transition-state theory on r2SCAN+rVV10 predicts that the reaction Ru(chd)(CO)3 → Ru(chd)(CO)2* + CO (Ru(chd)(CO)3 = tricarbonyl(1,3-cyclohexadiene)ruthenium) at a full inhibitor layer of (dimethylamino)trimethylsilane (bound by SiMe3(NMe2) + H* → SiC3H9* + C2H7N; 2.8 per nm²), less one molecule per cell, on amorphous SiO2 with 4.1 OH per nm² (1.45 nm² cell, gas at 10 Pa) (remark: not checked against measurements; a product has no bond to the surface, and might desorb; one patch of a glass that a learned potential made; the slab has a lower form; with estimated vibrations) has a log10 of the net rate per site in s⁻¹ at 150 °C, ignoring competing reactions of -13.4, a log10 of the net rate per site in s⁻¹ at 250 °C, ignoring competing reactions of -11.0 and a log10 of the net rate per site in s⁻¹ at 350 °C, ignoring competing reactions of -9.2.